monoclinic Ni2RhIr2 (space group C2/m) / PBEsol / fully quasi-harmonic average linear thermal expansivity at 300 K using the PBEsol functional: 8.2 ppm/°C / fraction of the positive contribution to thermal expansion canceled by modes with negative Grüneisen parameters at 300 K (PBEsol): 0.00 %
orthorhombic cobalt dioxide (space group Pnnm) / PBEsol / fully quasi-harmonic average linear thermal expansivity at 300 K using the PBEsol functional: 6.9 ppm/°C / fraction of the positive contribution to thermal expansion canceled by modes with negative Grüneisen parameters at 300 K (PBEsol): 0.00 %